r²SCAN predicts that As2 Li1 O6 Ta1 (space group C2, no. 5) has a NN As–O separation of 1.78 Å, a NN Ta–O separation of 1.91 Å and a NN Li–O separation of 2.01 Å.
r²SCAN predicts that TiNbRhIr (space group I-4m2) has an avg. Bader charge (Ti) of 1.44 e, an avg. Bader charge (Nb) of 1.20 e, an avg. Bader charge (Rh) of -1.01 e and an avg. Bader charge (Ir) of -1.63 e.